| Compound | System | Theory | Remark | Shortest Ru–Si bond length, q = +2 [Å] | Shortest Ru–Si bond length, q = +1 [Å] | Shortest Ru–C bond length, q = -1 [Å] |
|---|---|---|---|---|---|---|
| 3C-SiC | Ru_i | HSE | this charge state isn't settled | 2.15 | 2.15 | 1.99 |